First-principles data

When trigonal CaMn2SbBi in P3m1, no. 156 is calculated with PET-OMat-S (machine-learned potential), the bulk modulus is 31 GPa.
We ran PET-OMat-S (machine-learned potential) on orthorhombic magnesium silicon arsenide (MgSiAs2) in Pna21, no. 33 and found that its bulk modulus is 57 GPa.
We ran PBEsol on trigonal ordered HgSe0.25Te0.75 in P3m1, no. 156 and found that its bulk modulus is 43 GPa.
We ran PET-OMat-S (machine-learned potential) on rhombohedral PtCu4 in R-3m, no. 166 and found that its bulk modulus is 160 GPa.